First-principles data

At the r2SCAN level, GeF2 (space group P212121) shows an electron effective mass of 1.25 electron masses.
According to G0W0@r2SCAN (with r2SCAN's spin-orbit coupling added), Ruddlesden-Popper barium orthoplumbate (space group I4/mmm) has a theoretical least direct gap by G0W0 with spin-orbit coupling of 3.33 eV and a theoretical excess of the least direct gap over the band gap by G0W0 with spin-orbit coupling of 0.63 eV.
According to HSE06, LiScMg2Si2 (space group P-4m2) has a theoretical least direct gap of 1.44 eV.
According to r2SCAN+rVV10, orthorhombic ScB$_{3}$O$_{6}$ (space group Ibam) (remark: without LO-TO splitting) has a highest zone-center phonon of 1429 cm⁻¹.